crystal	symmetry	functional	remark	result
tetragonal silver gallium aluminum oxide Ag2GaAlO4	No. 82	r2SCAN	signs depend on the cell's orientation	nonlinear optical coefficient d14 -24.7 pm/V; nonlinear optical coefficient d31 -1.49 pm/V
tetragonal GaTiSbO6	No. 102	r2SCAN	signs depend on the cell's orientation	nonlinear optical coefficient d33 2.79 pm/V; nonlinear optical coefficient d31 -0.42 pm/V
rhombohedral magnesium indium sulfide Mg3In2S6	No. 146	r2SCAN	signs depend on the cell's orientation	nonlinear optical coefficient d11 6.60 pm/V; nonlinear optical coefficient d33 5.53 pm/V; nonlinear optical coefficient d31 -2.73 pm/V; nonlinear optical coefficient d22 0.14 pm/V
tetragonal Ba4BiSbO	No. 107	r2SCAN	signs depend on the cell's orientation	nonlinear optical coefficient d33 49.1 pm/V; nonlinear optical coefficient d31 -15.6 pm/V
hexagonal Er3CuSiS7	No. 173	r2SCAN	signs depend on the cell's orientation	nonlinear optical coefficient d33 6.92 pm/V; nonlinear optical coefficient d31 0.42 pm/V
hexagonal La3(TeO6)(BO3)	No. 173	r2SCAN	signs depend on the cell's orientation	nonlinear optical coefficient d31 0.34 pm/V; nonlinear optical coefficient d33 -0.12 pm/V
orthorhombic Te2SO7	No. 31	r2SCAN	signs depend on the cell's orientation	nonlinear optical coefficient d33 -4.39 pm/V; nonlinear optical coefficient d31 -3.03 pm/V; nonlinear optical coefficient d32 0.96 pm/V
rhombohedral Bi2TeS2	No. 160	r2SCAN	signs depend on the cell's orientation	nonlinear optical coefficient d22 299 pm/V; nonlinear optical coefficient d31 145 pm/V; nonlinear optical coefficient d33 71.0 pm/V
Nb3Sb(PO4)6	R3	r2SCAN	signs depend on the cell's orientation	nonlinear optical coefficient d22 -4.84 pm/V; nonlinear optical coefficient d33 4.02 pm/V; nonlinear optical coefficient d31 -2.11 pm/V; nonlinear optical coefficient d11 0.76 pm/V
trigonal La6Al2SiS14	No. 143	r2SCAN	signs depend on the cell's orientation	nonlinear optical coefficient d11 2.31 pm/V; nonlinear optical coefficient d33 -1.34 pm/V; nonlinear optical coefficient d31 1.27 pm/V; nonlinear optical coefficient d22 1.19 pm/V
rhombohedral HgGa4P4Se	No. 160	r2SCAN	signs depend on the cell's orientation	nonlinear optical coefficient d33 85.3 pm/V; nonlinear optical coefficient d22 -54.3 pm/V; nonlinear optical coefficient d31 -40.3 pm/V
chlorosodalite (Na4Al3Si3O12Cl)	-	r2SCAN	signs depend on the cell's orientation	nonlinear optical coefficient d14 0.30 pm/V
chalcopyrite AgGaSe2	I-42d	r2SCAN	signs depend on the cell's orientation	nonlinear optical coefficient d14 43.8 pm/V
trigonal indium gallium nitride InGa3N4	No. 156	r2SCAN	signs depend on the cell's orientation	nonlinear optical coefficient d33 13.4 pm/V; nonlinear optical coefficient d22 -6.33 pm/V; nonlinear optical coefficient d31 3.90 pm/V
trigonal tungsten molybdenum sulfide W2MoS6	No. 156	r2SCAN	signs depend on the cell's orientation	nonlinear optical coefficient d31 -0.76 pm/V; nonlinear optical coefficient d22 0.18 pm/V; nonlinear optical coefficient d33 0.07 pm/V
γ-tellurium(IV) oxide	No. 19	r2SCAN	signs depend on the cell's orientation	nonlinear optical coefficient d14 -0.68 pm/V